crystal  theory  remark  result
amorphous Bi66Nb34 oxide  r2SCAN+rVV10  a learned potential made the glass; this method failed its lab check; its conductivities tend to be low  κAF at 600 K 0.649 W/(m K)
Se₅₃S₂₉Sb₁₈ glass  r2SCAN+rVV10  a learned potential made the glass; this method failed its lab check; its conductivities tend to be low  κAF at 100 K 0.125 W/(m K); κAF at 150 K 0.130 W/(m K); κAF at 200 K 0.133 W/(m K); κAF at 250 K 0.134 W/(m K); κAF at 400 K 0.135 W/(m K); κAF at 500 K 0.135 W/(m K)
Te₄₄Ge₃₅Se₂₁ glass  r2SCAN+rVV10  a learned potential made the glass; this method failed its lab check; its conductivities tend to be low  κAF at 600 K 0.140 W/(m K)
amorphous Si79Ca21 oxynitride with 32% N  r2SCAN+rVV10  a learned potential made the glass; this method failed its lab check; its conductivities tend to be low  κAF at 100 K 0.432 W/(m K); κAF at 150 K 0.627 W/(m K); κAF at 200 K 0.766 W/(m K); κAF at 250 K 0.867 W/(m K); κAF at 400 K 1.04 W/(m K); κAF at 500 K 1.11 W/(m K)
S₆₁Ge₃₉ glass  r2SCAN+rVV10  a learned potential made the glass; this method failed its lab check; its conductivities tend to be low  κAF at 100 K 0.190 W/(m K); κAF at 150 K 0.214 W/(m K); κAF at 200 K 0.228 W/(m K); κAF at 250 K 0.235 W/(m K); κAF at 400 K 0.245 W/(m K); κAF at 500 K 0.248 W/(m K)
B₀.₄₅C₀.₀₅N₀.₄H₀.₁ glass (ρ = 2.497 g/cm³)  r2SCAN+rVV10  a learned potential made the glass; this method failed its lab check; its conductivities tend to be low  κAF at 100 K 0.433 W/(m K); κAF at 150 K 0.771 W/(m K); κAF at 200 K 1.10 W/(m K); κAF at 250 K 1.39 W/(m K); κAF at 400 K 2.02 W/(m K); κAF at 500 K 2.27 W/(m K)
GeO₂-Ta₂O₅-ZrO₂-TeO₂ glass (molar ratio 69.8:18.3:5.9:5.9)  r2SCAN+rVV10  a learned potential made the glass; this method failed its lab check; its conductivities tend to be low  κAF at 600 K 0.702 W/(m K)
amorphous Ta82Si18 oxide  r2SCAN+rVV10  a learned potential made the glass; this method failed its lab check; its conductivities tend to be low  κAF at 600 K 0.748 W/(m K)
ZnO-SnO₂-In₂O₃ glass (32.4 mol% SnO₂ and 8.1 mol% In₂O₃, balance ZnO)  r2SCAN+rVV10  a learned potential made the glass; this method failed its lab check; its conductivities tend to be low  κAF at 100 K 0.449 W/(m K); κAF at 150 K 0.582 W/(m K); κAF at 200 K 0.672 W/(m K); κAF at 250 K 0.734 W/(m K); κAF at 400 K 0.827 W/(m K); κAF at 500 K 0.855 W/(m K)
Al₀.₅Si₀.₅O₁.₅N₀.₁₇ glass  r2SCAN+rVV10  a learned potential made the glass; this method failed its lab check; its conductivities tend to be low  κAF at 100 K 0.475 W/(m K); κAF at 150 K 0.714 W/(m K); κAF at 200 K 0.891 W/(m K); κAF at 250 K 1.02 W/(m K); κAF at 400 K 1.25 W/(m K); κAF at 500 K 1.32 W/(m K)
In₀.₈Ga₀.₂O₁.₅ glass  r2SCAN+rVV10  a learned potential made the glass; this method failed its lab check; its conductivities tend to be low  κAF at 600 K 0.889 W/(m K)
amorphous Al67Si17La16 oxide  r2SCAN+rVV10  a learned potential made the glass; this method failed its lab check; its conductivities tend to be low  κAF at 100 K 0.429 W/(m K); κAF at 150 K 0.644 W/(m K); κAF at 200 K 0.804 W/(m K); κAF at 250 K 0.921 W/(m K); κAF at 400 K 1.12 W/(m K); κAF at 500 K 1.18 W/(m K)
ZrO₂-Al₂O₃-HfO₂ glass (molar ratio 68.3:19.8:12)  r2SCAN+rVV10  a learned potential made the glass; this method failed its lab check; its conductivities tend to be low  κAF at 100 K 0.456 W/(m K); κAF at 150 K 0.668 W/(m K); κAF at 200 K 0.827 W/(m K); κAF at 250 K 0.942 W/(m K); κAF at 400 K 1.13 W/(m K); κAF at 500 K 1.19 W/(m K)
Se₄₆Ge₃₄Te₂₀ glass  r2SCAN+rVV10  a learned potential made the glass; this method failed its lab check; its conductivities tend to be low  κAF at 100 K 0.126 W/(m K); κAF at 150 K 0.134 W/(m K); κAF at 200 K 0.137 W/(m K); κAF at 250 K 0.139 W/(m K); κAF at 400 K 0.141 W/(m K); κAF at 500 K 0.142 W/(m K)
TiO₂-Nb₂O₅-SiO₂ glass (molar ratio 76.6:14.3:9.1)  r2SCAN+rVV10  a learned potential made the glass; this method failed its lab check; its conductivities tend to be low  κAF at 100 K 0.470 W/(m K); κAF at 150 K 0.677 W/(m K); κAF at 200 K 0.828 W/(m K); κAF at 250 K 0.938 W/(m K); κAF at 400 K 1.12 W/(m K); κAF at 500 K 1.18 W/(m K)
amorphous C72H28 at 2.044 g/cm³  r2SCAN+rVV10  a learned potential made the glass; this method failed its lab check; its conductivities tend to be low  κAF at 100 K 0.378 W/(m K); κAF at 150 K 0.640 W/(m K); κAF at 200 K 0.886 W/(m K); κAF at 250 K 1.10 W/(m K); κAF at 400 K 1.57 W/(m K); κAF at 500 K 1.76 W/(m K)